Calculated properties

Formula, Space group, System, Method, Remark, Result
triclinic TiNb2As, P1, -, HSE06, -, N(E) within ~0.4 eV of EF 0.563 states/eV per atom
YCu3Se3, R-3, "Ni substituting for Cu, 1 in 12", PBEsol, doubtful, net magnetic moment of the simulation cell (spin only) 0.385 μB; largest single-site spin moment (m_max) 0.261 μB
rhombohedral CoPt2Cu, R-3m, -, PBEsol, -, computed E_gap 0.00 eV
K2NiO2, -, "(110)-oriented slab, ca. 11 Å thick, outermost nickel exchanged for cobalt", PBEsol, -, valence band maximum below the vacuum level 3.80 eV
cubic HfRhNiSn, F-43m, -, r2SCAN+rVV10, -, average volume per atom 15.9 Å^3/atom
tetragonal WCoPt2, I4/mmm, -, LDA, doubtful: it includes the strain energy of another functional's geometry, E_f -0.20 eV atom⁻¹
tetragonal KHBr2, I4/mcm, -, PBEsol, -, elastic stiffness constant C44 5.32 GPa; ν_VRH 0.268; vL (polycrystal) 2.729 km/s; isotropic aggregate VS 1.535 km/s; ΘD (elastic) 169.2 K
K2TaSnO6, Fm-3m, -, r²SCAN, -, unit cell dimension a 8.078 Å
monoclinic Ag3Al, C2/c, "neutral V_Ag (next to 8 Ag and 4 Al), supercell of 32 atoms, under silver-rich conditions", LDA, doubtful: it includes the strain energy of another functional's geometry, ΔEf 1.12 eV
TiNbCo6, Fm-3m, "neutral Co vacancy, 32-atom cell, from the pure elements", HSE06, doubtful: it includes the strain energy of another functional's geometry, ΔEf -7.08 eV
rhombohedral Pd3Se2, R32, "(0001) facet, 7.8 Å slab", HSE06, -, N(E) within ~0.2 eV of EF 0.729 states/eV per atom
tetragonal Rh8Cu, I4/mmm, "(110) facet, 11.3 Å slab", mBEEF, -, vacuum work function 5.11 eV
Fe2Pd6Ag, -, "(001)-oriented slab, roughly 8 angstroms thick, using the ordered phase's crystallographic axes, outermost iron atoms replaced by nickel", r²SCAN, -, N(E) within ~0.2 eV of EF 0.687 states/eV per atom; spin polarization P close to the Fermi level -49.34 %; largest single-site spin moment (m_max) 1.327 μB
CsTmS2, R-3m, "(11-20) surface, 4.0 Å film", HSE06, -, total magnetic moment per atom 0.50 Bohr magnetons per atom
Co5Pt6Ni, Immm, "neutral Pt vacancy (next to 7 Co, 1 Ni and 4 Pt), 36-atom cell, from the pure elements", PBEsol, -, ΔEf 2.23 eV
cubic Rb2MgCdF6, Fm-3m, "(110) facet, 6.0 Å slab", BLYP+D3(BJ), -, electron affinity χ 3.09 eV
BaLa2O4, Cmcm, -, PBEsol+D3(BJ), -, computed max. energy gap near EF 2.570 eV; computed electronic gap between occupied and empty levels 2.570 eV
monoclinic AgGeSiP3, Cm, "(010) facet, 7.5 Å slab", r2SCAN+SOC, -, valence band maximum below the vacuum level 5.41 eV
tetragonal TaRuCo2, I4/mmm, "(100) facet, 9.2 Å slab", LDA (VWN), -, N(E) within ~0.2 eV of EF 1.295 states/eV per atom
tetragonal Hf4ZrRh, P4/mmm, "(110) facet, 6.8 Å slab", r²SCAN, -, vacuum work function 3.93 eV
orthorhombic WTiMo2Se8, Pmm2, "neutral V_Mo (site 2 of 2), simulation box of 24 atoms", HSE06, -, N(E) within ~0.4 eV of EF 0.248 states/eV per atom
tetragonal La8PtGe5, I-4, "neutral V_La (9-fold site), simulation box of 28 atoms", HSE06, -, computed electronic gap between occupied and empty levels 0.000 eV
orthorhombic Ir5Al, Cmmm, "Pt_Ir (site 1 of 3), substitution level 1/30", HSE06, -, substitutional energy -0.24 eV
rhombohedral CaMgP2Se6, R3, "ultrathin sheet, 1-layer slab", LDA, -, valence band maximum below the vacuum level 6.38 eV